Calculated properties

Within GGA-PBEsol, Al2PAs [F-43m] (on the lattice of Ga2PAs) is found to have an average nearest-neighbor distance of 2.386 Å and an average of the 4 shortest interatomic distances from the Al site of 2.402 Å. Within GGA-PBEsol, a 2D form of hafnium zirconium sulfide (Hf2ZrS6) (-1% biaxial strain in its plane) is found to have an average nearest-neighbor distance of 2.521 Å, a thickness excluding van der Waals radii of 2.933 Å, a distance from zirconium to the closest atom in its first coordination shell of 2.539 Å and a longest Zr bond length in the first coordination shell of 2.544 Å.